crystal & space group & method & formation energy per atom [eV atom⁻¹] & measured \\
\hline
nickel monoboride (NiB) & I4₁/amd, tetragonal & r2SCAN meta-GGA & -0.23 & NiB (orthorhombic, Cmcm): formation enthalpy -46.4 kJ/mol, or -0.24 eV/atom (298 K) \\